Simulation summary

r²SCAN+D3(BJ) gives SnTiS2Se2 (space group P-3m1, #164) a direction-averaged hole mass mh (harmonic mean) of 0.213 m₀.
TASK predicts that TlLi2AsS4 (space group I-42m, #121) (remark: doubtful) has a direction-averaged hole mass mh (harmonic mean) of 0.601 m₀.
rMS-RPBEl gives C2H12Ga2N2 (space group P21/c) (+2.25% shear strain between [001] and [010]) (remark: doubtful) a direction-averaged hole mass mh (harmonic mean) of 4.271 m₀.
LDA predicts that B4NP2As (space group Pmm2, #25) has a direction-averaged hole mass mh (harmonic mean) of 0.290 m₀.
WC gives PbCd2SeTe2 (space group Cm) a direction-averaged hole mass mh (harmonic mean) of 0.642 m₀.
r²SCAN+rVV10 predicts that Zr3TiO8 (space group P-43m) (at 7.5 GPa) has a direction-averaged hole mass mh (harmonic mean) of 2.271 m₀.
GLLB-SC predicts that MgGeAs2 (space group I-42d) (at 2 GPa) has a direction-averaged hole mass mh (harmonic mean) of 0.228 m₀.
SOGGA predicts that Ga4C3 (space group R-3m, #166) (remark: doubtful: the gap is so narrow that the bands may be inverted) has a direction-averaged hole mass mh (harmonic mean) of 0.369 m₀.
BLYP predicts that ordered Mg2SnS1.5Se1.5 (space group Cm, #8) has a direction-averaged hole mass mh (harmonic mean) of 0.593 m₀.
r²SCAN gives Ba2PbSi2O7 (space group I4/mmm) (at 10 GPa) a direction-averaged hole mass mh (harmonic mean) of 1.190 m₀.
GGA-PBEsol predicts that tantalum pentoxide (space group C2/m, #12) (+0.8% uniaxial strain along [001]) has a direction-averaged hole mass mh (harmonic mean) of 1.256 m₀, a strain energy per atom of -0.026 meV atom⁻¹ and an applied uniaxial stress (σ > 0 for tension) of 0.079 GPa.
LDA predicts that TiAlAuSe4 (space group I-4, #82) has a direction-averaged hole mass mh (harmonic mean) of 0.549 m₀ and a median of the optical transition energies of 2.675 eV.